Calculated properties

According to r2SCAN meta-GGA, K2NaCl3 (P-3m1) (P3m1 order with 17% unlike pairs) (remark: doubtful: it includes the strain energy of another functional's geometry) has an energy relative to the P-3m1 order with 33% unlike pairs of -0.045 meV/atom.